First-principles data

Calculations on a Ta dopant on a vanadium site (Ta_V) in trigonal VMo2CrN4 (space group No. 156) (1 in 4) with LDA (remark: doubtful: it includes the strain energy of another functional's geometry) yield a substitution energy E_sub of 0.3 eV.

With GGA-PBEsol, we obtain for Ta substituting for Y in YScPt2 (space group P21/m) (1 in 8) a substitution energy E_sub of 1.7 eV.